First-principles data

According to HSE06 on r2SCAN geometries, an O atom (neighbours Zn at 1.80 Å (which has 3 O), Zn at 1.84 Å (3 O), In at 2.13 Å (6 O); 3.55 Å from the defect) at an O vacancy holding one H (charge +1; as H on metal; the missing O was bonded to 2 In and 1 Zn; nearest metals In at 1.7 Å, In at 2.4 Å, Ga at 3.1 Å, Zn at 3.3 Å and In at 3.6 Å) in low-density amorphous structure of InGaZnO₄ at 4.75 grams per cubic centimetre (remark: such values missed their lab check; a learned potential made the glass) has a ¹⁷O quadrupolar coupling constant C_Q of 4.16 MHz and a η (EFG) of 0.49.